Computed values

CaMgC<sub>3</sub> (P2<sub>1</sub>/m) by r2SCAN+rVV10 => total magnetic moment per atom 0.0 μ_B/atom
Ba5Ru8O24(O2)2 (C2/m) by r2SCAN meta-GGA => total magnetic moment per atom 0.0 μ_B/atom
K<sub>2</sub>SeS<sub>4</sub> (C2) by a fit to the RPA's screening (on r2SCAN's bands) => screening wave vector 1.17 Å⁻¹
TeSO<sub>6</sub> (C2/m) by HSE06 hybrid DFT => theoretical E<sub>g</sub>^dir 2.41 eV
AlGeAsO<sub>6</sub> (P4<sub>2</sub>nm) by r2SCAN meta-GGA => total magnetic moment per atom 0.0 μ_B/atom
NaGaTi<sub>2</sub>O<sub>6</sub> (Cmcm) by r2SCAN+rVV10 => modulus of elasticity in shear 41 GPa, Young's modulus E 105 GPa
Cs<sub>2</sub>CaH<sub>4</sub> (I4/mmm) by an estimate of Ce³⁺'s light (r2SCAN+U ΔSCF and a learned potential's force constants) => estimated ΔE<sub>Stokes</sub>(Ce³⁺) 0.28 eV, estimated bandwidth of each component of the Ce³⁺ emission doublet at room temperature 313 meV
In<sub>5</sub>Bi<sub>2</sub> (C2/m), H<sub>i</sub> by r2SCAN+rVV10 => binding energy of an extra hydrogen atom to the host lattice -0.52 eV, V(host + one H atom) − V(host) 17.8 Å^3, change in the cell's net magnetic moment due to a single hydrogen interstitial 0.00 μB